First-principles data

We ran DFT (PBEsol) on the Ru-decorated Σ3(112)/[1-10] STGB in fcc-Cu (1.6 solute atoms per nm²) (remark: the same calculation in r2SCAN missed its lab check) and found that its segregation energy from its most stable site in bulk Cu (negative if bound) (most stable site) is -0.08 eV.